Compound	Symmetry	Case	Method	Remark	Result
ZrMoAl	No. 63	-	r2SCAN	-	E_f -0.37 eV atom⁻¹
Sc3Co2Ge3	No. 63	-	LDA	-	dimensionless spin-fluctuation-mediated repulsion μₛ 0.69
ErCu2Ga2	No. 129	-	r²SCAN, for the best-conducting or the mean polarisation	above a zero of ε1 at 3.02 eV that is too damped to count	lowest plasmon resonance energy (max-conductivity or avg. polarization) 14.33 eV
CdGe2I6	P-31m	-	r²SCAN+rVV10	-	conduction-band density of states effective mass 1.16 m₀; m*_DOS,h 1.98 m₀; smallest vertical gap to the next band up among states near the conduction band edge 0.63 eV; smallest principal value of the conduction-band effective mass tensor 0.42 m₀; effective electron mass mn* in the direction of largest mass 1.16 m₀; splitting between the spin-up and spin-down conduction band minima 0.00 eV
Fe5Pt4	No. 139	-	r2SCAN	-	⟨ε2^inter⟩ (λ = 800–2500 nm) 36.7; average 700–1350 nm optical absorption per particle volume for a small spherical nanoparticle in water 4.7 μm² per μm³; average 400–700 nm optical absorption per particle volume for a small spherical nanoparticle in water 12.4 μm² per μm³
orthorhombic Cu2CdGeS4	-	(110) surface plane	r2SCAN	-	γ_surf 0.33 J/m^2
BeGeAsP	Cc	(20-1) surface	r2SCAN	-	γ_surf 1.02 J/m^2
MnFe4Ga	No. 2	-	Meep, on r²SCAN	-	extinction ratio of the wire grid at 248 nm 22.5 dB; 248 nm transmittance as a wire-grid polarizer 45 %
Na2PtSe2	No. 36	-	HSE06+D3	with a line 79% as strong at 65 cm⁻¹	wavenumber of the most intense Raman band calculated with HSE06 202 cm^-1
Cu2SnTeSe2	No. 36	-	HSE06+D3	-	theoretical E_gap 0.72 eV
MgGaO(BO3)	Pnma	-	r2SCAN	-	theoretical density 4.27 g/cc; decomposition energy ΔEd (compound minus competing phases) -4 meV per atom; cohesive energy Ec 5.71 eV atom⁻¹
BiCuOTe	No. 129	-	r2SCAN	-	E_f -0.60 eV atom⁻¹
Ca2Nb2O7	No. 63	-	r²SCANh	-	net magnetic moment μ 0.00 μB/atom
FeSi-type OsSi	No. 198	(110) surface plane	r2SCAN	-	γ_surf 2.41 J/m^2
Zn2GeTe4	I-4	-	r²SCAN+rVV10	-	theoretical density 5.70 g/cc; decomposition energy ΔEd (compound minus competing phases) 16 meV per atom; cohesive energy Ec 2.78 eV atom⁻¹
Nd2RhAg	No. 11	-	r2SCAN	-	spectral width of the hyperbolic region 0.00 eV; C* value in CIELAB colour space 2; lightness L* 78; CIE a* -1; colour coordinate b* 2; minimum ħω_p over polarizations 3.40 eV
PdTe5	No. 164	(10-10) surface plane	r2SCAN	-	work function Φ 4.78 eV
HgFe2(AsO4)2(OH)2	No. 14	-	r²SCAN+U	-	theoretical density 5.21 g/cc; decomposition energy ΔEd (compound minus competing phases) 3 meV per atom
TiV3O9	No. 12	-	r²SCAN+U	-	E_f -2.53 eV atom⁻¹
ZnAlPS	No. 160	-	PBEsol	-	net magnetic moment μ 0.00 μB/atom
Bi2Sn3Se6	R-3m	-	r2SCAN	-	electron-phonon coupling strength calculated with r2SCAN for 0.05 added electrons per atom 0.43; α²F-weighted log-average phonon energy from r2SCAN with 0.05 excess electrons per atom 6.8 meV; superconducting critical temperature Tc at an electron doping of 0.05 per atom (anisotropic theory, r2SCAN) 0.4 K; r2SCAN superconducting transition temperature at a doping of 0.05 electrons per atom 0.4 K
AgTiF6	No. 2	-	Boltzmann equation in the hybrid HSE06	-	average frequency-normalised phonon broadening at 300 K at the HSE06 level 10.8 %
Cu2GeTe2Se	Imm2	-	HSE06	-	theoretical E_gap 0.00 eV
ZrTa3N4	No. 221	(100) surface plane	r2SCAN	-	γ_surf 1.26 J/m^2